Calculated properties

Within r²SCAN+rVV10//rev-vdW-DF2, HCN adsorbed on Si-terminated MnP-type RhSi(011) (axes b < a < c) (remark: the same calculation in rev-vdW-DF2 missed its lab check on binding energies) is found to have a harmonic free energy of adsorption at 10 Pa (200 °C) of 0.06 eV, a harmonic free energy of adsorption at 10 Pa (300 °C) of 0.31 eV and a harmonic free energy of adsorption at 10 Pa (400 °C) of 0.56 eV.
Within PBEsol on r²SCAN+rVV10 geometries, a free-standing (100) slab of tetragonal (P42/nmc) Hf0.5Zr0.5O2 with 5 cation layers (indices in the a, b, c = 3.6, 3.6, 5.2 Å setting, Hf/Zr alternating plane by plane, adsorbate-free) (remark: not checked against measurements) is found to have a surface energy (mean of both faces) of 1.55 J/m2, an energy relative to the bulk monoclinic (P21/c) phase of 823.3 meV per cation, an energy of the crystal that it was cut from relative to the bulk monoclinic (P21/c) phase of 106.7 meV per cation and a magnitude of the difference between its faces' vacuum levels of 0.00 eV.
the acid dissociation equilibrium C7H6O2 ⇌ H⁺ + C7H5O2⁻ in aqueous solution (ligand, in any protonation state: benzoate) was studied in PBE0-D3(BJ)/SMD//B3LYP-D4 with 12 explicit outer waters (remark: the method's mean absolute error on like measurements is 1.6 log units), where its pKa at 25 °C equals 3.0.
The reaction O-H* + TiF4 → O-TiF3* + HF (first ligand exchange) on α-cristobalite SiO2(101) slab with 4.9 single Si–OH groups per square nanometer of surface (simulation cell of area 1.63 nm²) was studied in transition-state theory on HSE06-D3(BJ)//r²SCAN+rVV10 with a ωB97M-V cluster correction (remark: r2SCAN+rVV10 missed its lab check on barriers; the products lie above the transition state), where its log10 of the rate constant of crossing the barrier in s⁻¹ (from the adsorbed state, 400 °C) equals 5.6.
The reaction Si-CH3 + HF → Si-F + CH4 of one molecule with one Si-CH3 bond in hydrogenated amorphous SiC with 42 atomic percent hydrogen (simulated as Si40C44H60) (at one 1.86 Å bond picked as typical, with the attacked Si bonded to 4 C, and the leaving C to 3 H and 1 Si at angles of 107°, 113° and 114° to the bond, at the transition state) was studied in r²SCAN+rVV10 (remark: the glass is a bond-switching model; other bonds change too), where its imaginary wavenumber with the rest of the glass held still equals 129 cm-1, its distance from the attacked Si to the leaving C equals 2.39 Å, its distance from the attacked Si to the molecule's F equals 2.78 Å, its distance from the molecule's F to the transferred H equals 1.72 Å and its distance from the leaving C to the transferred H equals 1.13 Å.
CH2C(a) → CH2(a) + C(a), RhAl(110), Al/Rh termination was studied in harmonic transition-state theory on rev-vdW-DF2 (remark: this method missed its lab check on barriers), where its log10 of the forward rate constant in s⁻¹ (200 °C) equals -9.7, its log10 of the forward rate constant in s⁻¹ (300 °C) equals -5.7, its log10 of the forward rate constant in s⁻¹ (400 °C) equals -2.9 and its log10 of the backward rate constant in s⁻¹ (300 °C, per site at unit coverages) equals 6.5.
Within HSE06-D3//r²SCAN+rVV10, F2 adsorbed on bare amorphous InGaZnO4 (coverage 0.86 per nm², reacted: split into F (on Ga and Zn) and F (on Zn), 1 F-F bond opened) (remark: not checked against measurements; one small patch, and a learned potential made the glass; other products may be lower) is found to have a reactive adsorption energy from the gas (negative if exothermic) of -4.22 eV.
P-doped 3C-SiC (F-43m, 7.6×10²⁰ cm⁻³, 1.56% of Si sites substituted) (neutral dopants in a periodic supercell, undoped r2SCAN lattice parameters, without SOC) was studied in r2SCAN (remark: the same calculation in HSE06 missed its lab check), where its optical effective mass (undoped host with as many electrons in rigid bands) equals 0.343 m_e and its unscreened plasma energy (undoped host with as many electrons in rigid bands) equals 1.74 eV.
the gas-phase reaction TaEtCl4 → TaEtCl3 + Cl was studied in a collision-limit estimate on CCSD(T)//PBE0-D3(BJ) (remark: not checked against measurements), where its log10 of an upper bound on the high-pressure rate constant in s⁻¹ (200 °C) equals -23.6, its log10 of an upper bound on the high-pressure rate constant in s⁻¹ (300 °C) equals -16.4 and its log10 of an upper bound on the high-pressure rate constant in s⁻¹ (400 °C) equals -11.4.
Within DD-RSH-CAM, Mg on Al's site in AlSb [F-43m] (remark: spin-orbit coupling matters here, and is left out; may be too deep; this method missed its lab check) is found to have a transition level above valence band (0/-1) of 0.26 eV and a transition level below conduction band (0/-1) of 1.53 eV.
Within HSE06 on r²SCAN+rVV10 geometries, polar orthorhombic ZrO2 (space group Pca2₁) ((111)-oriented layer strained biaxially by +3%, whole-crystal polarization flip in which oxygen goes through the planes of metal atoms, by way of Pbcm) is found to have a theoretical band gap (at the transition state) of 5.36 eV.
a free pair of neutral osmium atoms (lowest electronic state found, interaction energy divided by the bare nuclear Coulomb repulsion) was studied in scalar-relativistic r²SCAN (remark: not checked against measurements), where its screening function (1 Å apart) equals 0.00350.